Calculated properties

Cu4O3 (I41/amd) was studied in a test of r2SCAN+rVV10's magnetic order (no splitting calculated), where its mean altermagnetic spin-splitting energy calculated with the HSE06 hybrid functional equals 0.000 eV.

Within DFT-r2SCAN, B₆Th (Pm3̄m) is found to have a crystallographic density D_x of 7.11 g/cm^3, a formation energy with respect to competing phases of -31 meV atom⁻¹, an atomization energy per atom of 6.68 eV/atom and a D(E_F) of 0.20 per eV per atom. In experiments on it, the density is 7.09 g/cm³ (cubic, theoretical density) and the cohesive energy is 6.26 eV per atom (cubic, atomization energy from thermochemical data at 298 K).

Within DFT-r2SCAN, ErMo₂O₇ (I4/mmm) (remark: 4f moments left out) is found to have a net spin moment of 0.00 μB per atom.

Within r2SCAN+U, Mo₆O₂₇Os₂Rb₂ (P1̄) is found to have a formation enthalpy of -1.75 eV/atom.